* cobalt platinum silicide CoPtSi4 (space group P4/mmm, tetragonal), at 9 GPa: DFT (PBEsol) electron-phonon resistivity at 300 K 13.0 uOhm cm